Compound & Space group & Theory & Remark & Top optical phonon [cm⁻¹] \\
\hline
Sr$_3$GeSe$_4$ & Pmn2$_1$ & r²SCAN+rVV10 & without LO-TO splitting & 191 \\
Ba3(CO3)Cl4 & Pnma & DFT (r2SCAN) & without LO-TO splitting & 1487 \\
Tb$_2$Se$_3$ & Pnma & DFT (r2SCAN) & without LO-TO splitting & 207 \\
Li2CdGeO4 & Pmn21 & DFT (r2SCAN) & without LO-TO splitting & 773 \\
BiIn$_2$RuO$_8$ & Cmmm & DFT (r2SCAN) & without LO-TO splitting & 738 \\
Na$_4$Al$_3$Ge$_3$O$_{12}$I & P$\bar{4}$3n & DFT (r2SCAN) & without LO-TO splitting & 965 \\
Cu$_2$AlBSe$_4$ & I$\bar{4}$ & DFT (r2SCAN) & without LO-TO splitting & 539 \\
Na$_2$Gd$_2$Ti$_3$O$_{10}$ & I4/mmm & DFT (r2SCAN) & has imaginary modes; without LO-TO splitting & 899 \\
Eu(BH$_4$)$_2$ & Pbcn & DFT (r2SCAN) & without LO-TO splitting & 2460 \\
CoSeO4·H2O & C2/c & r²SCAN+U & without LO-TO splitting & 3331 \\
CaAgScF$_6$ & P4$_2$nm & DFT (r2SCAN) & without LO-TO splitting & 560 \\
Ba$_5$Zn$_2$(BO$_3$)$_4$F$_2$ & C2/c & DFT (r2SCAN) & without LO-TO splitting & 1346 \\
CuAlGeS4 & I-4 & DFT (r2SCAN) & without LO-TO splitting & 436 \\
AgTiTeO$_6$ & C2/c & DFT (r2SCAN) & without LO-TO splitting & 706 \\
Sr$_3$CaRhO$_6$ & R$\bar{3}$c & DFT (r2SCAN) & without LO-TO splitting & 587 \\
KCd4P3 & R-3m & DFT (r2SCAN) & without LO-TO splitting & 270 \\
Zn$_2$SnSiN$_4$ & I$\bar{4}$ & DFT (r2SCAN) & without LO-TO splitting & 798 \\
Hf$_3$O$_3$N$_2$ & Cmc2$_1$ & DFT (r2SCAN) & without LO-TO splitting & 821 \\
Ba(BF4)2 & C2/m & DFT (r2SCAN) & without LO-TO splitting & 1108 \\
InAlF$_6$ & R$\bar{3}$ & DFT (r2SCAN) & without LO-TO splitting & 643 \\
BaNiN$_3$ & C2/m & DFT (r2SCAN) & without LO-TO splitting & 2003 \\
Sr2MgBiSb & Cmc21 & r²SCAN+rVV10 & without LO-TO splitting & 251 \\
Li2EuSiO4 & P3121 & PBEsol+U & without LO-TO splitting & 936 \\
CsErZnTe3 & Cmcm & r²SCAN+rVV10 & without LO-TO splitting & 191 \\